| crystal | system | theory | remark | bond distance R(W–H) [Å] | shortest W–W bond length [Å] | d_max(W–W) [Å] | W(surface)-C(adsorbate) bond distance [Å] |
|---|---|---|---|---|---|---|---|
| bare W(110) slab | surface W atom (bonded to H and 10 W, and to C of the adsorbate; 0.1 Å above the adsorbate-free surface's top heavy atom; one of 4 alike) beside intact adsorbed RuCp2, 0.88 nm⁻² coverage | r²SCAN+rVV10 | partly dissociated, with a bond stretched by over 18% | 2.02 | 2.69 | 3.17 | 2.29 |